Computed values

RPBE//r2SCAN+rVV10 gives initially bare amorphous-phase HfO2 with 5.0 × 10¹⁴ S atoms/cm² incorporated in place of O (lateral cell area of 1.20 nm²) (remark: a rebuilt layer, which a real surface needn't reach; one patch of a glass that a learned potential made) a vacuum level shift relative to the unmodified surface, referenced to the electrostatic potential deep in the slab of 0.94 eV.
rev-vdW-DF2//r2SCAN+rVV10 predicts that initially bare MgO(100), after adsorbing 2.8 HF per nm² (1.41 nm² cell) (remark: a rebuilt layer, which a real surface needn't reach) has a vacuum level shift relative to the unmodified surface, referenced to the electrostatic potential deep in the slab of 0.61 eV.
rev-vdW-DF2//r2SCAN+rVV10 predicts that the clean p(2×2)-reconstructed Si(100) surface with asymmetric (buckled) dimers after uptake of 5.1 Br atoms/nm² (lateral cell area of 1.18 nm²) (remark: r2SCAN+rVV10 missed its lab check on level shifts) has a vacuum level shift relative to the unmodified surface, referenced to the electrostatic potential deep in the slab of 0.41 eV.
HSE06//r2SCAN+rVV10 predicts that single-layer MoS2 after substitution of 2 O for each of 8.6 S atoms per nm² (lateral cell area of 1.40 nm²) (remark: a rebuilt layer, which a real surface needn't reach) has a vacuum level shift relative to the unmodified surface, referenced to the electrostatic potential deep in the slab of 1.81 eV.
r2SCAN+rVV10 gives 4H-SiC(0001), with one H on each top Si atom, after replacing 1.0 H per nm² by F (lateral cell area of 0.98 nm²) (remark: on the hexagonally stacked one of this polytype's two terraces; this method missed its lab check on level shifts) a vacuum level shift relative to the unmodified surface, referenced to the electrostatic potential deep in the slab of 0.19 eV.
RPBE//r2SCAN+rVV10 predicts that an initially clean α-Al2O3(0001) slab in which 5.1 oxygen atoms per nm² have each been exchanged for 2 F (lateral cell area of 1.37 nm²) has a vacuum level shift relative to the unmodified surface, referenced to the electrostatic potential deep in the slab of 1.70 eV.
HSE06//r2SCAN+rVV10 gives a β-Si3N4(10-10) slab, initially clean, following replacement of nitrogen by chlorine (1.5 N nm⁻², 3 Cl for each) (lateral cell area of 1.32 nm²) (remark: a rebuilt layer, which a real surface needn't reach) a vacuum level shift relative to the unmodified surface, referenced to the electrostatic potential deep in the slab of -0.07 eV.
RPBE//r2SCAN+rVV10 gives AlN(10-10), with one OH on each top Al and one H on each top N, after adsorbing 4.3 HF per nm² (lateral cell area of 0.93 nm²) (remark: a rebuilt layer, which a real surface needn't reach; the starting surface has a lower form) a vacuum level shift relative to the unmodified surface, referenced to the electrostatic potential deep in the slab of -1.25 eV.
rev-vdW-DF2//r2SCAN+rVV10 predicts that fluorinated bixbyite In2O3(111), 3.4 bridging F nm⁻², after 3.4 O nm⁻² were each replaced by 2 F (lateral cell area of 1.78 nm²) (remark: a rebuilt layer, which a real surface needn't reach) has a vacuum level shift relative to the unmodified surface, referenced to the electrostatic potential deep in the slab of 0.30 eV.
rev-vdW-DF2//r2SCAN+rVV10 predicts that the initially bare amorphous InGaZnO4 surface after substitution of 2 Cl for each of 1.7 O atoms per nm² (lateral cell area of 1.16 nm²) (remark: one patch of a glass that a learned potential made) has a vacuum level shift relative to the unmodified surface, referenced to the electrostatic potential deep in the slab of 0.42 eV.
HSE06//r2SCAN+rVV10 gives hydroxylated β-Ga2O3(010), with 5.8 terminal OH and 5.8 bridging OH per nm², after replacing 2.9 OH per nm² by F (1.37 nm² cell) a vacuum level shift relative to the unmodified surface, referenced to the electrostatic potential deep in the slab of 0.78 eV.
HSE06//r2SCAN+rVV10 gives a restructured fluorinated (10-10)-oriented wurtzite ZnO surface with F, after exchanging 4.5 × 10¹⁴ O atoms/cm² for 2 F apiece (lateral cell area of 1.34 nm²) (remark: a rebuilt layer, which a real surface needn't reach) a vacuum level shift relative to the unmodified surface, referenced to the electrostatic potential deep in the slab of -0.17 eV.
rev-vdW-DF2//r2SCAN+rVV10 predicts that a rearranged model of OH-containing a-SiO2 with HCl adsorbed at an areal density of 5.5 nm⁻² (lateral cell area of 1.45 nm²) (remark: a rebuilt layer, which a real surface needn't reach; one patch of a glass that a learned potential made) has a vacuum level shift relative to the unmodified surface, referenced to the electrostatic potential deep in the slab of 1.01 eV.
rev-vdW-DF2//r2SCAN+rVV10 predicts that a rearranged form of fluorinated rutile TiO2(110), with terminal F and bridging F, after replacing 3.5 O per nm² by 2 F each (lateral cell area of 1.15 nm²) (remark: a rebuilt layer, which a real surface needn't reach; sensitive to the slab's thickness) has a vacuum level shift relative to the unmodified surface, referenced to the electrostatic potential deep in the slab of 0.33 eV.
HSE06//r2SCAN+rVV10 predicts that initially bare α-MoO3(010), after adsorbing 1.5 HF per nm² (1.29 nm² cell) (remark: the slab may be too thin) has a vacuum level shift relative to the unmodified surface, referenced to the electrostatic potential deep in the slab of 0.00 eV.
HSE06//r2SCAN+rVV10 gives initially unpassivated, dimerized germanium (100) in the buckled p(2×2) structure, after taking up 1.6 HBr per nm² by adsorption (lateral cell area of 1.28 nm²) (remark: r2SCAN+rVV10 missed its lab check on level shifts) a vacuum level shift relative to the unmodified surface, referenced to the electrostatic potential deep in the slab of 0.47 eV.
HSE06//r2SCAN+rVV10 gives Cl-covered InP(110) at a coverage of 12.2 Cl atoms/nm², starting from the clean surface (lateral cell area of 1.47 nm²) (remark: a rebuilt layer, which a real surface needn't reach; r2SCAN+rVV10 missed its lab check on level shifts) a vacuum level shift relative to the unmodified surface, referenced to the electrostatic potential deep in the slab of 1.66 eV.
r2SCAN+rVV10 predicts that initially bare m-ZrO2(-111) after adsorption of 10.5 HBr/nm² (lateral cell area of 1.33 nm²) (remark: a rebuilt layer, which a real surface needn't reach) has a vacuum level shift relative to the unmodified surface, referenced to the electrostatic potential deep in the slab of 1.74 eV.